Relaxed structures from a DFT study of the aqueous equilibrium [Au(NO3)(H2O)3]²⁺ ⇌ [Au(NO3)(OH)(H2O)2]⁺ + H⁺; ligand, in any protonation state: nitrate

They can include metastable forms and fragments. Learned potentials proposed many of the starting structures.

A dissolved species (1 Au, 5 H, 1 N and 6 O atoms, charge +1, singlet), relaxed in B3LYP-D4 in a continuum of water:
13
pbc="F F F"
Au -0.328 -0.419 0.022
O 1.084 0.25 1.256
N 1.328 1.579 1.233
O 0.669 2.285 0.498
O 2.216 1.93 1.98
O -1.647 -0.43 1.449
O -1.764 -1.166 -1.23
O 1.008 -0.5 -1.571
H 0.86 0.23 -2.206
H -1.508 -2.033 -1.606
H -1.235 -0.006 2.225
H -2.62 -1.301 -0.774
H 1.937 -0.418 -1.277

A dissolved species (1 Au, 5 H, 1 N and 6 O atoms, charge +1, singlet), relaxed in B3LYP-D4 in a continuum of water:
13
pbc="F F F"
Au -0.294 -0.528 0.076
O 1.115 0.219 1.265
N 1.316 1.555 1.195
O 2.2 1.958 1.918
O 0.626 2.213 0.444
O -1.532 -0.67 1.568
O -1.709 -1.461 -1.074
O 0.955 -0.458 -1.587
H 0.864 0.387 -2.07
H -2.614 -1.324 -0.726
H -1.114 -0.226 2.329
H -1.711 -1.138 -1.998
H 1.898 -0.527 -1.341

A dissolved species (1 Au, 5 H, 1 N and 6 O atoms, charge +1, singlet), relaxed in B3LYP-D4 in a continuum of water:
13
pbc="F F F"
Au -0.19 0.468 -0.18
O 1.26 -0.46 -1.179
N 1.373 -1.79 -0.975
O 2.269 -2.312 -1.602
O 0.602 -2.333 -0.209
O 1.032 0.555 1.504
O -1.63 1.573 0.766
O -1.346 0.417 -1.741
H -0.84 -0.005 -2.459
H 0.944 -0.24 2.065
H -1.831 1.229 1.66
H -2.475 1.579 0.272
H 0.833 1.32 2.078

A dissolved species (1 Au, 5 H, 1 N and 6 O atoms, charge +1, singlet), relaxed in B3LYP-D4 in a continuum of water:
13
pbc="F F F"
Au -0.195 0.484 -0.165
O 1.267 -0.447 -1.145
N 1.351 -1.783 -0.968
O 2.253 -2.307 -1.586
O 0.555 -2.329 -0.232
O 1.035 0.623 1.509
O -1.642 1.589 0.77
O -1.354 0.407 -1.723
H -0.823 0.046 -2.456
H 1.278 -0.254 1.867
H -1.891 1.212 1.638
H -2.466 1.638 0.242
H 0.633 1.12 2.248

A dissolved species with 12 outer waters (1 Au, 29 H, 1 N and 18 O atoms, charge +1, singlet), relaxed in B3LYP-D4 in a continuum of water:
49
pbc="F F F"
Au -0.605 1.739 -1.36
O 1.145 2.351 -2.159
N 2.045 1.406 -2.403
O 3.119 1.797 -2.814
O 1.736 0.238 -2.208
O 0.37 1.407 0.393
O -2.405 1.261 -0.628
O -1.425 2.087 -3.112
H -2.382 1.943 -3.015
H 0.019 0.582 0.881
H -2.454 1.343 0.396
H -2.62 0.28 -0.882
H 0.182 2.174 1.058
O 1.519 -0.511 3.616
H 2.317 -0.615 3.028
H 1.628 -1.154 4.333
O -0.554 -0.474 1.887
H -0.837 -1.341 1.505
H 0.15 -0.633 2.564
O -2.467 1.409 1.933
H -1.864 0.645 2.126
H -3.321 1.205 2.345
O -0.235 3.151 2.158
H -1.144 2.809 2.276
H 0.26 2.831 2.958
O -2.862 -1.154 -1.27
H -2.256 -1.415 -2.036
H -3.77 -1.333 -1.558
O -1.162 -1.925 -3.112
H -0.429 -2.283 -2.556
H -0.783 -1.21 -3.677
O 1.106 2.131 4.293
H 1.308 1.186 4.088
H 1.967 2.544 4.46
O -1.488 -2.656 0.586
H -1.986 -3.354 1.038
H -2.127 -2.206 -0.017
O -0.299 0.159 -4.717
H -0.735 0.896 -4.223
H -0.74 0.136 -5.58
O 0.537 -3.129 -1.289
H 1.349 -2.675 -0.98
H -0.111 -3.034 -0.557
O 3.622 -0.727 1.948
H 3.363 -1.062 1.057
H 4.027 0.139 1.784
O 2.896 -1.74 -0.523
H 3.659 -2.214 -0.888
H 2.736 -1.005 -1.145
